First-principles data

ilmenite NaBiO3 (R-3) (+5.4% [11-20]/[1-100] shear strain) was studied in rSCAN, where its calculated energy band gap equals 1.53 eV. Measurements on unstrained NaBiO3 (R-3) find a band gap of 2.6 eV.
CdZnNb2S7 (C2) (+1.5% biaxial strain in the (001) plane) was studied in DFT (PBEsol), where its lattice constant a equals 7.573 Å, its b equals 10.92 Å, its cell parameter along the c axis equals 6.319 Å, its calculated density equals 3.781 g/cm3, its mean nearest-neighbour distance equals 2.292 Å and its shortest S–neighbor distance in the first coordination shell equals 2.200 Å.
Cs3KRb2Cl3Br3 (Cmm2) (+3.6% biaxial strain in the (010) plane) was studied in HSE06@PBE, where its calculated lowest direct bandgap equals 5.157 eV.
Within DFT (PBEsol), Co2GeSi (P4/mmm) (using the Ru2GeSi cell parameters) is found to have a calculated energy band gap of 0.00 eV.
Rh2CdSn (Fm-3m) (at a pressure of 7.5 GPa) was studied in vdW-DF2, where its mean density of states in a window of roughly ±0.2 eV centred on E_F equals 0.674 states/eV per atom and its Fermi-surface average of v_F equals 3.683 10⁵ m/s.
FeCo2Ni (P4/mmm) (using the FePt2Ni cell parameters) was studied in DFT (PBE), where its net magnetic moment μ equals 1.74 μB/atom.
Li8HfO6 (R-3) was studied in PET-MAD-S 1.6 (machine-learned potential), where its average volume per atom equals 8.8 Å3/atom.
Within HSE06@PBE, Pb4BeS4Se (Cm) is found to have a calculated lowest direct bandgap of 1.662 eV.
2H-WSe2 (P63/mmc) (under biaxial strain of +1.5% in the (0001) plane) was studied in PET-OMAD-S+D3(BJ) (machine-learned potential), where its energy difference ΔE with respect to the unstrained lattice equals 6.691 meV atom⁻¹ and its average in-plane stress (tensile positive) equals 3.696 GPa.
MgCo3Ni3Sn6 (Cmm2) (+1.6% biaxial strain in the (001) plane) was studied in DFT (PBEsol), where its mean density of states in a window of roughly ±0.4 eV centred on E_F equals 0.611 states/eV per atom, its spin polarization near E_F equals -7.68 %, its maximum spin magnetic moment on a single atom equals 0.480 μ_B, its energy difference ΔE with respect to the unstrained lattice equals 5.916 meV atom⁻¹ and its average in-plane stress (tensile positive) equals 3.755 GPa.
Within MACE-MPA-0 (machine-learned potential), Fe4PbSi3 (R3) is found to have an enthalpy of formation of -0.01 eV atom⁻¹.
Ge2ZrSnO6 (R3m) (under biaxial strain of -1% in the (10-10) plane) was studied in B3LYP, where its calculated lowest direct bandgap equals 4.476 eV.
PtCd2Zn (P4/mmm) (-2% uniaxial strain along [001]) was studied in optB88-vdW (remark: doubtful), where its energy difference ΔE with respect to the unstrained lattice equals 3.335 meV atom⁻¹.
Within DFT (r2SCAN), AgCoO2 (R-3m) (uniaxial strain ∥ [0001]: +1.5%, transverse dimensions constant) is found to have a wavenumber of the lowest-lying optical phonon at the Brillouin zone centre (negative if imaginary) of 87.45 cm⁻¹.
LaScRu2O6 (R3) was studied in MACE-MPA-0 (machine-learned potential), where its enthalpy of formation equals -2.20 eV atom⁻¹.
HfZrO4 (R-3m) was studied in TPSS, where its conduction-band effective mass equals 0.89 m₀.
Within rigid-ion Morse (force field), SrZrO3 (Pnma) (under biaxial strain of +0.75% in the (001) plane) is found to have an energy difference ΔE with respect to the unstrained lattice of 1.391 meV atom⁻¹ and an average in-plane stress (tensile positive) of 2.146 GPa.
Within DFT (PBE), HfSiC2 (P63mc) is found to have an average volume per atom of 13.4 Å3/atom.
A two-dimensional (2D) nanosheet of TiSSe (uniaxially strained in-plane by +1.2%, normal to a shortest lattice vector) was studied in DFT (PBEsol), where its lattice constant a equals 3.393 Å, its b equals 5.987 Å, its mean nearest-neighbour distance equals 2.437 Å, its out-of-plane distance between the outermost atoms equals 3.137 Å, its shortest Ti–neighbor distance in the first coordination shell equals 2.382 Å and its maximum distance from Ti to its first-shell neighbors equals 2.551 Å.
Within DFT (PBE), W (Im-3m) is found to have a K_0 of 304 GPa. Experiment gives W (Im-3m) a bulk modulus of 312 GPa.
Within DFT (r2SCAN), LiAu2 (P6/mmm) (remark: without LO-TO splitting) is found to have a highest Γ-point phonon frequency of 186 cm⁻¹.
Ag3AuCu2Sn2 (Amm2) ((001) in-plane biaxial strain of -2.25%, no out-of-plane cell relaxation) was studied in DFT (PBEsol), where its calculated energy band gap equals 0.00 eV.
Within DFT (PBEsol), Sr2HfTiO6 (Amm2) (under biaxial strain of -2.4% in the (010) plane) is found to have a maximum distance from Sr to its first-shell neighbors of 3.006 Å and a lattice strain perpendicular to the (010) planes of 1.683 %.
NaAg2 (Fd-3m) was studied in WC, where its mean density of states in a window of roughly ±0.2 eV centred on E_F equals 0.270 states/eV per atom.